Calculations on RbNaH2 (Amm2) with DFT-r2SCAN yield a V/N of 20.6 Å³ per atom.
With HISS, we obtain for SnCaKRbO4 (P2/m) a computed band-gap energy of 4.71 eV.
With PET-OMat-S (machine-learned potential), we obtain for InZrMg2 (P4/mmm) a frequency of the lowest Γ-point optical mode (negative values denote imaginary frequencies) of 131.1 cm⁻¹.
With DFT-r2SCAN, we obtain for BaPdO3 (P63mc) (+1.2% uniaxial strain along [11-20]) a frequency of the lowest Γ-point optical mode (negative values denote imaginary frequencies) of 74.14 cm⁻¹, a mean electronic dielectric constant ε_∞ of 5.261 and an orientationally averaged refractive index in the long-wavelength limit of 2.294.
With rVV10, we obtain for PbBaI (R-3m) a frequency of the lowest Γ-point optical mode (negative values denote imaginary frequencies) of 38.02 cm⁻¹.
Calculations on NiSn2F6 (P-3) with DFT-HSE06 (remark: doubtful: it includes the strain energy of another functional's geometry) yield an E_f of -2.22 eV atom⁻¹.
Calculations on CuAg5 (P-3m1) with DFT-PBEsol yield a resistivity ρ at 300 K of 2.3 μΩ-cm.
Calculations on BiAsSeTe2 (P2/m) with r2SCAN+rVV10 (remark: doubtful) yield a direction-averaged hole mass m_h (harmonic mean) of 0.260 mₑ.
Calculations on MoZr5 (C2/m) (biaxially strained by +2.4% in the (001) plane) with PET-OMat-S (machine-learned potential) yield a strain-induced change in total energy of 8.779 meV atom⁻¹ and an average in-plane stress (tensile positive) of 2.636 GPa.
Calculations on CuAg2SiTe4 (I-42m) (under uniaxial strain of +3% in the [001] direction) with DFT-r2SCAN yield a V/N of 28.8 Å³ per atom.
Calculations on AgYSe2 (P3m1) with DFT-PBEsol yield a static k value of 15.8.
With DFT-PBEsol, we obtain for Cs2ZrBr5I (I4mm) (+1.6% biaxial strain in the (100) plane, other dimensions held) a frequency of the lowest Γ-point optical mode (negative values denote imaginary frequencies) of 15.79 cm⁻¹, a mean electronic dielectric constant ε_∞ of 3.653 and an orientationally averaged refractive index in the long-wavelength limit of 1.911.
With GW (G0W0@r2SCAN), we obtain for ordered GaP0.6As0.2Sb0.2 (R3m) a computed lowest direct bandgap of 0.817 eV.
With DFT-PBEsol, we obtain for ordered Ge0.5Si2.5C (Pmm2) (under uniaxial strain of +1.2% in the [100] direction) (remark: without LO-TO splitting) a maximum zone-center phonon frequency (no LO-TO splitting) of 640 cm⁻¹.
Calculations on Y2La3Ag (P4/mmm) with DFT (LDA) yield a computed band-gap energy of 0.00 eV.
Calculations on WAlS4 (Cmmm) with AM05 yield a D(E) averaged from about 0.4 eV below to about 0.4 eV above E_F of 0.540 states/eV per atom.